Within r2SCAN+rVV10, glassy gallium aluminum oxide (Al/(Ga+Al) = 0.26) (remark: a learned potential made the glass) is found to have an average Born dynamical charge of aluminum of 2.86 e, an average Born dynamical charge of gallium of 2.93 e and an average Born dynamical charge of oxygen of -1.94 e.

glassy Al0.51Si0.49Ox was studied in r2SCAN+rVV10 (remark: a learned potential made the glass), where its average Born dynamical charge of aluminum equals 2.73 e, its average Born dynamical charge of oxygen equals -1.68 e and its average Born dynamical charge of silicon equals 3.17 e.

Within r2SCAN+rVV10, glassy Hf-Zr-Sc-O-N (cation ratio Hf:Zr:Sc = 85:9:6, N/(N+O) = 0.5) (remark: a learned potential made the glass) is found to have an average Born dynamical charge of hafnium of 4.87 e, an average Born dynamical charge of nitrogen of -3.37 e, an average Born dynamical charge of oxygen of -2.77 e, an average Born dynamical charge of scandium of 3.95 e and an average Born dynamical charge of zirconium of 4.98 e.

Within r2SCAN+rVV10, glassy Hf-Lu-Si-O-N (cation ratio Hf:Lu:Si = 50:39:11, N/(N+O) = 0.13) (remark: a learned potential made the glass) is found to have an average Born dynamical charge of hafnium of 4.79 e, an average Born dynamical charge of lutetium of 3.72 e, an average Born dynamical charge of nitrogen of -2.86 e, an average Born dynamical charge of oxygen of -2.43 e and an average Born dynamical charge of silicon of 3.41 e.

Within r2SCAN+rVV10, amorphous Ge39Te33Se28 (remark: a learned potential made the glass) is found to have an average Born dynamical charge of germanium of 2.18 e, an average Born dynamical charge of selenium of -1.83 e and an average Born dynamical charge of tellurium of -1.02 e.

Within r2SCAN+rVV10, glassy Hf-doped ZrO2 (8 cation % Hf) (remark: a learned potential made the glass) is found to have an average Born dynamical charge of hafnium of 5.08 e, an average Born dynamical charge of oxygen of -2.59 e and an average Born dynamical charge of zirconium of 5.18 e.

glassy indium zinc tin oxide (In0.52Zn0.36Sn0.12O1.38) was studied in r2SCAN+rVV10 (remark: a learned potential made the glass), where its average Born dynamical charge of indium equals 3.25 e, its average Born dynamical charge of oxygen equals -2.13 e, its average Born dynamical charge of tin equals 3.95 e and its average Born dynamical charge of zinc equals 2.14 e.

Within r2SCAN+rVV10, glassy silicon-nitrogen (45 at.% Si and 55 at.% N, 2.8 g/cm3) (remark: a learned potential made the glass) is found to have an average Born dynamical charge of nitrogen of -2.55 e and an average Born dynamical charge of silicon of 3.12 e.

glassy In0.44Ga0.3Zr0.26Ox was studied in r2SCAN+rVV10 (remark: a learned potential made the glass), where its average Born dynamical charge of gallium equals 3.02 e, its average Born dynamical charge of indium equals 3.34 e, its average Born dynamical charge of oxygen equals -2.24 e and its average Born dynamical charge of zirconium equals 4.91 e.

amorphous Si70Al30 oxynitride with 15% N was studied in r2SCAN+rVV10 (remark: a learned potential made the glass), where its average Born dynamical charge of aluminum equals 2.71 e, its average Born dynamical charge of nitrogen equals -2.03 e, its average Born dynamical charge of oxygen equals -1.73 e and its average Born dynamical charge of silicon equals 3.20 e.

Within r2SCAN+rVV10, glassy germanium-antimony-tellurium-selenium (22.2 at.% Ge, 22.2 at.% Sb, 11.1 at.% Te and 44.4 at.% Se) (remark: a learned potential made the glass) is found to have an average Born dynamical charge of germanium of 2.18 e, an average Born dynamical charge of antimony of 2.48 e, an average Born dynamical charge of selenium of -1.91 e and an average Born dynamical charge of tellurium of -1.64 e.

glassy Al0.48Si0.24B0.19Zr0.09Ox was studied in r2SCAN+rVV10 (remark: a learned potential made the glass), where its average Born dynamical charge of aluminum equals 2.78 e, its average Born dynamical charge of boron equals 2.24 e, its average Born dynamical charge of oxygen equals -1.75 e, its average Born dynamical charge of silicon equals 3.22 e and its average Born dynamical charge of zirconium equals 4.29 e.

Within r2SCAN+rVV10, glassy Si0.551C0.449:H (11 at.% H, 2.428 g/cm3) (remark: a learned potential made the glass) is found to have an average Born dynamical charge of carbon of -2.67 e, an average Born dynamical charge of hydrogen of -0.59 e and an average Born dynamical charge of silicon of 2.32 e.

Within r2SCAN+rVV10, glassy Zn0.69Ga0.19Sn0.12Ox (remark: a learned potential made the glass) is found to have an average Born dynamical charge of gallium of 2.89 e, an average Born dynamical charge of oxygen of -2.04 e, an average Born dynamical charge of tin of 3.97 e and an average Born dynamical charge of zinc of 2.12 e.

glassy Ta0.58La0.42Ox was studied in r2SCAN+rVV10 (remark: a learned potential made the glass), where its average Born dynamical charge of lanthanum equals 4.38 e, its average Born dynamical charge of oxygen equals -2.46 e and its average Born dynamical charge of tantalum equals 5.69 e.

glassy Ta0.59Hf0.41Ox was studied in r2SCAN+rVV10 (remark: a learned potential made the glass), where its average Born dynamical charge of hafnium equals 5.23 e, its average Born dynamical charge of oxygen equals -2.45 e and its average Born dynamical charge of tantalum equals 5.94 e.

Within r2SCAN+rVV10, glassy Ta0.56Ga0.3Hf0.14Ox (remark: a learned potential made the glass) is found to have an average Born dynamical charge of gallium of 3.22 e, an average Born dynamical charge of hafnium of 5.03 e, an average Born dynamical charge of oxygen of -2.30 e and an average Born dynamical charge of tantalum of 5.73 e.

an amorphous solid of 64.0% SiO2, 36.0% Li2O by moles was studied in r2SCAN+rVV10 (remark: a learned potential made the glass), where its average Born dynamical charge of lithium equals 1.04 e, its average Born dynamical charge of oxygen equals -1.64 e and its average Born dynamical charge of silicon equals 3.03 e.

glassy Ge–Sb–Te–Se (28 at.% Ge, 5 at.% Sb, 24 at.% Te and 43 at.% Se) was studied in r2SCAN+rVV10 (remark: a learned potential made the glass), where its average Born dynamical charge of germanium equals 2.34 e, its average Born dynamical charge of antimony equals 2.61 e, its average Born dynamical charge of selenium equals -1.47 e and its average Born dynamical charge of tellurium equals -0.60 e.

Within r2SCAN+rVV10, amorphous Si71Ba29 oxide (remark: a learned potential made the glass) is found to have an average Born dynamical charge of barium of 2.60 e, an average Born dynamical charge of oxygen of -1.75 e and an average Born dynamical charge of silicon of 3.15 e.

Within r2SCAN+rVV10, glassy Si-B-O-N (cation ratio Si:B = 75:25, N/(N+O) = 0.51) (remark: a learned potential made the glass) is found to have an average Born dynamical charge of boron of 2.08 e, an average Born dynamical charge of nitrogen of -2.11 e, an average Born dynamical charge of oxygen of -1.81 e and an average Born dynamical charge of silicon of 3.24 e.

amorphous Sn67Zn26W7 oxide was studied in r2SCAN+rVV10 (remark: a learned potential made the glass), where its average Born dynamical charge of oxygen equals -2.04 e, its average Born dynamical charge of tin equals 4.08 e, its average Born dynamical charge of tungsten equals 5.25 e and its average Born dynamical charge of zinc equals 2.26 e.

Within r2SCAN+rVV10, amorphous Al42Mg24Hf22Y12 oxide (remark: a learned potential made the glass) is found to have an average Born dynamical charge of aluminum of 2.82 e, an average Born dynamical charge of hafnium of 4.63 e, an average Born dynamical charge of magnesium of 2.08 e, an average Born dynamical charge of oxygen of -2.10 e and an average Born dynamical charge of yttrium of 3.72 e.

glassy Zr-Hf-Al-O-N (cation ratio Zr:Hf:Al = 40:39:21, N/(N+O) = 0.07) was studied in r2SCAN+rVV10 (remark: a learned potential made the glass), where its average Born dynamical charge of aluminum equals 2.99 e, its average Born dynamical charge of hafnium equals 4.94 e, its average Born dynamical charge of nitrogen equals -3.08 e, its average Born dynamical charge of oxygen equals -2.46 e and its average Born dynamical charge of zirconium equals 5.03 e.